Compound & System & Functional & Remark & Reactant adsorption energy (negative if bound) [eV] & Overall reaction energy ΔE (isolated reactants → isolated products) [eV] & E(adsorbed products before desorption) − E(separated reactants) [eV] & Desorption energy E_des of the gaseous product [eV] \\
\hline
α-cristobalite SiO₂(101) with a single-silanol surface concentration of 4.9 × 10¹⁴ cm⁻² & reaction Ta-O-H* + SiH3(NiPr2) → Ta-O-SiH3* + HNiPr2 (next cycle's ligand exchange; following O-H* + TaCl5 → O-TaCl4* + HCl and then O-TaCl4* + H2O → O-TaCl3(OH)* + HCl and then O-TaCl3(OH)* + H2O → O-TaCl2(OH)2* + HCl and then O-TaCl2(OH)2* + H2O → O-TaCl(OH)3* + HCl and then O-TaCl(OH)3* + H2O → O-Ta(OH)4* + HCl; the grafted Ta is bonded to one O and one OH of the surface), A_cell = 1.63 nm² & RPBE//r2SCAN+rVV10 & not checked against measurements & 0.27 & -0.81 & -0.27 & -0.54 \\